Calculated properties

| Crystal | Space group | Theory | Work function [eV] |
|---|---|---|---|
| (100) Zr3TiN4 surface | #139 | r2SCAN meta-GGA | 2.25 |
| (10-1) Gd2RhIrB4 surface | #11 | r²SCAN+rVV10 | 2.79 |
| (10-10) Pb4Bi3 surface | #176 | r²SCAN+rVV10 | 4.08 |
| (111) Ba2SnSbO6 surface | #225 | r2SCAN meta-GGA | 2.75 |